Calculated properties

bare W(110), reaction AlMe3 → AlMe2* + Me* (AlMe3 = trimethylaluminium) at a full inhibitor layer of acetic acid (bound by AcOH → C2H3O2* + ½ H2; 7.4 per nm²), 1.48 nm² cell by optB88-vdW//r2SCAN+rVV10 (remark: not checked against measurements; from a constrained structure, not a true saddle) => apparent barrier (transition state vs. separated reactants) 4.89 eV, energy barrier with respect to the adsorbed state 6.13 eV
amorphous Al2O3 film surface with an areal OH density of 7.2/nm², reaction O-H* + Mo(NtBu)2(NMe2)2 → O-Mo(NtBu)2(NMe2)* + HNMe2 (Mo(NtBu)2(NMe2)2 = bis(tert-butylimido)bis(dimethylamido)molybdenum) at a full inhibitor layer of butylphosphonic acid (bound by BuPO3H2 + OH* → PC4H10O3* + H2O; 5.4 per nm²), simulation cell cross-section 1.11 nm² by optB88-vdW//r2SCAN+rVV10 (remark: not checked against measurements; from a constrained structure, not a true saddle; one patch of a glass that a learned potential made; the reference layer relaxed to a lower form; the slab has a lower form) => apparent barrier (transition state vs. separated reactants) 17.84 eV, change in transition-state energy due to the inhibitor (inhibited − uninhibited, most favorable site on each) 19.12 eV
amorphous SiO2 film surface with an areal OH density of 4.1/nm², reaction O-H* + HfCpCl3 → O-HfCl3* + CpH (HfCpCl3 = trichloro(cyclopentadienyl)hafnium), simulation cell cross-section 1.45 nm² by rev-vdW-DF2//r2SCAN+rVV10 (remark: r2SCAN+rVV10 missed its lab check on barriers; one patch of a glass that a learned potential made; the reference surface relaxed to a lower form; the slab has a lower form) => apparent barrier (transition state vs. separated reactants) 0.17 eV
amorphous HfO2 film surface with an areal OH density of 6.7/nm², reaction O-H* + Hf(OtBu)4 → O-Hf(OtBu)3* + tBuOH (Hf(OtBu)4 = tetrakis(tert-butoxo)hafnium) at a full inhibitor layer of aniline (bound by aniline + OH* → C6H6N* + H2O; 4.2 per nm²), less one molecule per cell,, simulation cell cross-section 1.19 nm² by HSE06-D3(BJ)//r2SCAN+rVV10 (remark: not checked against measurements; a surface atom is drawn up, over an unknown barrier; an unconfirmed saddle; one patch of a glass that a learned potential made) => apparent barrier (transition state vs. separated reactants) 0.50 eV, change in transition-state energy due to the inhibitor (inhibited − uninhibited, most favorable site on each) 2.63 eV
TiN (100), bare, reaction Ru(EtCp)(dmpd) → Ru(dmpd)* + EtCp* (Ru(EtCp)(dmpd) = (2,4-dimethylpentadienyl)(ethylcyclopentadienyl)ruthenium) at a full inhibitor layer of ethanol (bound by EtOH → C2H5O* + ½ H2; 6.7 per nm²), less one molecule per cell,, simulation cell cross-section 1.78 nm² by r2SCAN+rVV10 (remark: not checked against measurements; a surface atom is drawn up, over an unknown barrier; from a constrained structure, not a true saddle; its electronic state is in doubt) => apparent barrier (transition state vs. separated reactants) 3.51 eV, energy barrier with respect to the adsorbed state 4.23 eV, change in transition-state energy due to the inhibitor (inhibited − uninhibited, most favorable site on each) 3.25 eV
amorphous Si3N4 surface with 4.3 NH2 nm⁻² and 4.3 NH nm⁻², reaction N-H* + Ru(tmm)(CO)3 → N-Ru(CO)3(tmm·H)* (Ru(tmm)(CO)3 = tricarbonyl(trimethylenemethane)ruthenium) at a full inhibitor layer of HCOOH (bound by HCOOH + NH2* → CHO2* + NH3; 4.3 per nm²), less one molecule per cell,, simulation cell cross-section 1.16 nm² by ωB97M-V//r2SCAN+rVV10 (remark: not checked against measurements; from a constrained structure, not a true saddle; its edge-sharing tetrahedra may be unusually reactive; one patch of a glass that a learned potential made; the slab has a lower form; the true top may be higher) => apparent barrier (transition state vs. separated reactants) 0.86 eV, energy barrier with respect to the adsorbed state 1.54 eV, change in transition-state energy due to the inhibitor (inhibited − uninhibited, most favorable site on each) 0.31 eV
clean Ru(0001) surface, reaction RuO4 → RuO3* + O* at a full inhibitor layer of methanesulfonic acid (bound by MeSO3H → CH3SO3* + ½ H2; 5.7 per nm²), simulation cell cross-section 1.57 nm² by optB88-vdW//r2SCAN+rVV10 (remark: not checked against measurements; includes a rearrangement of the surface; the inhibitors move aside, over an unknown barrier; the top may be a constrained point on the way into the layer) => apparent barrier (transition state vs. separated reactants) 0.94 eV, change in transition-state energy due to the inhibitor (inhibited − uninhibited, most favorable site on each) 5.50 eV